Computed values

PET-MAD-S 1.6+D3(BJ) (machine-learned potential) gives a 2D sheet of La₂GeI₂ (R-3m) (1 ML) an energy of cleavage of 0.20 J/m2.

r²SCAN gives Ru at the Co position (RuCo) in full-Heusler MnCo₂Al (site fraction 1/16) (remark: doubtful) a density of states within about 0.4 eV of the Fermi energy of 0.749 states/eV per atom, a spin polarization near the Fermi level of 22.17 %, a net spin magnetization integrated over the cell of 32.39 μB and a max. atomic spin moment m_s of 2.957 μB.

DD-RSH-CAM gives BeZnTe2 (Pmc21) a computed largest energy gap near the Fermi level of 2.671 eV and a computed HOMO-LUMO energy gap ΔE_HL of 2.671 eV.

vdW-DF-cx predicts that neutral Ag on the Al site (AgAl) in Sc-Ag-Cu-Al compound ScAgCuAl (F-43m) (periodic cell with 32 atoms) has a density of states within about 0.4 eV of the Fermi energy of 0.444 states/eV per atom.

vdW-DF-cx gives a neutral Se vacancy (next to 2 Ti and 1 W) in W2TiMoSe8 (Pmm2) (24-atom cell, from the pure elements) (remark: doubtful: it includes the strain energy of another functional's geometry) a formation energy E_f of 2.24 eV.

HSE predicts that the (100) surface of Cd2ZnSeTe2 (Cmc21) (19.8 Å film) has a computed electronic band gap of 2.05 eV.

WC predicts that a 2D sheet of hafnium tin sulfide (HfSnS₄) (C2/c) (2L) has an E_vac − E_CBM of 5.82 eV.

vdW-DF-cx gives Zr₂MnIr₂CuAl₂ (P-4m2) a density of states within about 0.4 eV of the Fermi energy of 0.508 states/eV per atom.